{"compound": "Mo3Cr13 intermetallic", "space_group": "Amm2", "method": "r²SCAN", "μ_0M_s [T]": 0.007, "spin polarization ratio at the Fermi level [%]": 2}
{"compound": "PbFe2I8 (lead iron iodide)", "space_group": "C2/m", "method": "r²SCAN+U+rVV10", "average partial charge on lead by Bader partitioning [e]": 1.01, "average partial charge on iron by Bader partitioning [e]": 1.14, "average partial charge on iodine by Bader partitioning [e]": -0.41}
{"compound": "RbMnIO6", "space_group": "P312", "method": "r²SCAN", "volume per atom [Å³ per atom]": 15.6}
{"compound": "Sr2Au6Zn3 intermetallic", "space_group": "R-3c", "method": "r²SCAN", "volume-normalized absorption cross section of a small nanosphere in water (400–700 nm) [μm²/μm³]": 23, "volume-normalized absorption cross section of a small nanosphere in water (700–1350 nm) [μm²/μm³]": 5.8}
{"compound": "HfZrZnAl intermetallic", "space_group": "I-4m2", "method": "r²SCAN", "plasma frequency [eV]": 3.98, "rms electron group velocity at E_F [×10⁵ m/s]": 3.83, "ρ·λ [×10⁻¹⁶ Ω m²]": 13.1, "minimum plasma frequency [eV]": 2.79, "maximum plasma frequency [eV]": 4.46, "ρ × λ (best axis) [×10⁻¹⁶ Ω m²]": 10.6}
{"compound": "Mg2IrPt", "space_group": "P4/mmm", "method": "r²SCAN", "minimum magnesium–iridium bond distance d_min [Å]": 2.69, "minimum magnesium–platinum bond distance d_min [Å]": 2.69}
{"compound": "Rh2CuAl3", "space_group": "Cmmm", "method": "r²SCAN", "imaginary part of the interband dielectric function at 0.5 eV": 51, "imaginary part of the interband dielectric function at 0.75 eV": 48, "imaginary part of the interband dielectric function at 1 eV": 32, "imaginary part of the interband dielectric function at 1.25 eV": 18, "imaginary part of the interband dielectric function at 1.5 eV": 13, "imaginary part of the interband dielectric function at 2 eV": 9.9}
{"compound": "Cs2LiTi3F12 (cesium lithium titanium fluoride)", "space_group": "R-3m", "method": "r²SCAN+U", "Curie temperature T_C [K]": 3.1, "molecular-field ordering temperature [K]": 7.8, "Curie-Weiss temperature θ_CW [K]": 7.8, "spin-wave bandwidth [meV]": 6.0}
{"compound": "KHoS2 (potassium holmium sulfide)", "space_group": "R-3m", "method": "r²SCAN+rVV10 shifted to the HSE06 gap", "refractive index at 589 nm (E ⊥ c)": 2.28, "real part of the refractive index for E ∥ c at 589 nm": 2.16}
{"compound": "CuGaTeSe", "space_group": "Cc", "method": "r²SCAN+rVV10", "electron effective mass along the c axis [m_0]": 0.082, "electron m* (∥ b) [m_0]": 0.093, "electron effective mass m* parallel to the reciprocal axis a* [m_0]": 0.099}
{"compound": "Ra2AsBr", "space_group": "R-3m", "method": "r²SCAN+rVV10", "calculated direct gap E_g^dir [eV]": 1.40, "calculated E_g^SOC [eV]": 1.30}
{"compound": "K3Ce2TmS6 (potassium cerium thulium sulfide)", "space_group": "C2/m", "method": "HSE", "remark": "4f levels left out", "calculated direct gap E_g^dir [eV]": 3.01}
{"compound": "NaRa4Bi3O12 (sodium radium bismuth oxide)", "space_group": "Im-3m", "method": "r²SCAN", "average Bader volume per Na atom [Å3]": 7.6, "average Bader volume per Ra atom [Å3]": 26.4, "average Bader volume per Bi atom [Å3]": 12.3, "average Bader volume per O atom [Å3]": 14.6}
{"compound": "YbCr4Al8", "space_group": "I4/mmm", "method": "r²SCAN", "maximum spin moment within an atomic sphere [Bohr magnetons]": 2.95, "energy by which the best altermagnetic configuration is favored over the best non-altermagnetic one [meV per magnetic atom]": -209}
{"compound": "YNiRuB2 (yttrium nickel ruthenium boride)", "space_group": "I-4m2", "method": "r²SCAN", "L* value": 76, "CIELAB a*": -2, "yellowness (b*)": 5, "C*": 5}
{"compound": "Sc3Rh2PdSn3 intermetallic", "space_group": "P-62m", "method": "r²SCAN", "incompressibility [GPa]": 123}